Computed values

Co2TeO6 in P42/mnm, No. 136 by r²SCAN+U+rVV10 => current spin polarization along the optimal direction 0.0 %, maximum altermagnetic splitting ΔE_max 0.00 eV, average AM spin splitting 0.000 eV
LiCuFeF6 in Pc, No. 7 by DFT (r2SCAN) => current spin polarization along the optimal direction 0.0 %, maximum altermagnetic splitting ΔE_max 0.00 eV, average AM spin splitting 0.000 eV, altermagnetic (AM) stabilisation energy ΔE = min(E_non-AM) − min(E_AM) -0.6 meV per magnetic atom
Fe(OH)2F in C2221, No. 20 by DFT (r2SCAN) => current spin polarization along the optimal direction 0.0 %, maximum altermagnetic splitting ΔE_max 0.00 eV, average AM spin splitting 0.000 eV, altermagnetic (AM) stabilisation energy ΔE = min(E_non-AM) − min(E_AM) -1.5 meV per magnetic atom
xieite (FeCr2O4) by r²SCAN+U => current spin polarization along the optimal direction 0.0 %, maximum altermagnetic splitting ΔE_max 0.00 eV, average AM spin splitting 0.000 eV, altermagnetic (AM) stabilisation energy ΔE = min(E_non-AM) − min(E_AM) -34.2 meV per magnetic atom
KCoPO4·H2O in Pc by r²SCAN+U => current spin polarization along the optimal direction 0.0 %, maximum altermagnetic splitting ΔE_max 0.00 eV, average AM spin splitting 0.000 eV, altermagnetic (AM) stabilisation energy ΔE = min(E_non-AM) − min(E_AM) -0.6 meV per magnetic atom
NaMnFeF7 in Cc by r²SCAN+U => current spin polarization along the optimal direction 0.0 %, maximum altermagnetic splitting ΔE_max 0.00 eV, average AM spin splitting 0.000 eV, altermagnetic (AM) stabilisation energy ΔE = min(E_non-AM) − min(E_AM) 0.0 meV per magnetic atom
NaCoF3 in P21/c, No. 14 by r²SCAN+U => current spin polarization along the optimal direction 0.0 %, maximum altermagnetic splitting ΔE_max 0.00 eV, average AM spin splitting 0.000 eV, altermagnetic (AM) stabilisation energy ΔE = min(E_non-AM) − min(E_AM) -10.1 meV per magnetic atom
KCuMnF7 in Imma by r²SCAN+U => current spin polarization along the optimal direction 0.0 %, maximum altermagnetic splitting ΔE_max 0.00 eV, average AM spin splitting 0.000 eV
CrVO4-type FeVO4 by r²SCAN+U => current spin polarization along the optimal direction 0.0 %, maximum altermagnetic splitting ΔE_max 0.00 eV, average AM spin splitting 0.000 eV, altermagnetic (AM) stabilisation energy ΔE = min(E_non-AM) − min(E_AM) -2.8 meV per magnetic atom
NaMn2SbTe in P3m1, No. 156 by r²SCAN+rVV10 => current spin polarization along the optimal direction 0.0 %, maximum altermagnetic splitting ΔE_max 0.00 eV, average AM spin splitting 0.000 eV
Tl2Cu3Pd2PtO8 in Pmm2, No. 25 by r²SCAN+rVV10 => current spin polarization along the optimal direction 0.0 %, maximum altermagnetic splitting ΔE_max 0.00 eV, average AM spin splitting 0.000 eV
MoF3 in Fd-3m, No. 227 by r²SCAN+U => current spin polarization along the optimal direction 0.0 %, maximum altermagnetic splitting ΔE_max 0.00 eV, average AM spin splitting 0.000 eV, altermagnetic (AM) stabilisation energy ΔE = min(E_non-AM) − min(E_AM) 0.0 meV per magnetic atom
RuVO4 in I41md, No. 109 by r²SCAN+U => current spin polarization along the optimal direction 0.0 %, maximum altermagnetic splitting ΔE_max 0.00 eV, average AM spin splitting 0.000 eV, altermagnetic (AM) stabilisation energy ΔE = min(E_non-AM) − min(E_AM) -7.1 meV per magnetic atom
NbMoSe2I2 in Imm2, No. 44 by r²SCAN+rVV10 => current spin polarization along the optimal direction 0.0 %, maximum altermagnetic splitting ΔE_max 0.00 eV, average AM spin splitting 0.000 eV
MnNb2S4 in Cc by r²SCAN+rVV10 => current spin polarization along the optimal direction 0.0 %, maximum altermagnetic splitting ΔE_max 0.00 eV, average AM spin splitting 0.000 eV, altermagnetic (AM) stabilisation energy ΔE = min(E_non-AM) − min(E_AM) -0.7 meV per magnetic atom
K2Cu2ZnO4 in I4/mmm, No. 139 by DFT (r2SCAN) => current spin polarization along the optimal direction 8 %, maximum altermagnetic splitting ΔE_max 0.45 eV, average AM spin splitting 0.124 eV, altermagnetic (AM) stabilisation energy ΔE = min(E_non-AM) − min(E_AM) 0.2 meV per magnetic atom